| Crystal | System | Functional | Remark | Result |
|---|---|---|---|---|
| H-passivated Si(110) (one H per top-layer Si) after substitution of F for H at 9.6 nm⁻² | recoil ejection of F from the surface, T = 0 K, cell area A = 1.25 nm², E_recoil = 7.238 eV, outward and ⊥ surface, F bound to 1 surface Si, height −0.05 Å relative to the topmost atom, single trajectory | r²SCAN molecular dynamics | - | local magnetic moment in the atomic spheres of the F at 6.52 fs 0.00 μB; local magnetic moment in the atomic spheres of the F at 14.16 fs 0.00 μB; local magnetic moment in the atomic spheres of the F at 23.58 fs 0.00 μB; local magnetic moment in the atomic spheres of the F at 35.4 fs 0.48 μB; local magnetic moment in the atomic spheres of the F at 49.9 fs 0.57 μB; local magnetic moment in the atomic spheres of the F at 70.04 fs 0.61 μB |
| monolayer MoS2 with F substituting for S at 1.4 per nm² | recoil ejection of F from the surface, one trajectory with 5.063 eV imparted along the outward normal to F lying 0.27 Å below the uppermost atom and held to the surface by 3 F-Mo bonds, 1.40 nm² surface cell at 0 K | r²SCAN molecular dynamics | the fragment may still share charge with the slab where its flight was stopped | local magnetic moment in the atomic spheres of the F at 7.73 fs 0.00 μB; local magnetic moment in the atomic spheres of the F at 16.59 fs 0.09 μB; local magnetic moment in the atomic spheres of the F at 25.3 fs 0.20 μB; local magnetic moment in the atomic spheres of the F at 37.49 fs 0.33 μB; local magnetic moment in the atomic spheres of the F at 51.49 fs 0.40 μB; local magnetic moment in the atomic spheres of the F at 64.27 fs 0.44 μB |